| formula | system | theory | remark | estimated outward kinetic energy of the ejected HfF3 after a recoil of 11.92 eV [eV] | estimated outward kinetic energy of the ejected HfF3 after a recoil of 13.96 eV [eV] | estimated outward kinetic energy of the ejected HfF3 after a recoil of 17.64 eV [eV] | estimated outward kinetic energy of the ejected HfF3 after a recoil of 29.4 eV [eV] |
|---|---|---|---|---|---|---|---|
| fluorinated monoclinic HfO2(-111), with 18.3 F per nm², then modified (O replaced by 2 F: 2.3 per nm²) | recoil ejection of HfF from the surface, HfF kicked collectively along the outward normal, 4 Hf–F + 1 Hf–O bonds to the surface, Hf depth 2.01 Å below the top atom, cell area 1.31 nm², 0 K | r²SCAN molecular dynamics | not checked against measurements | 0.12 | 1.75 | 4.32 | 16.67 |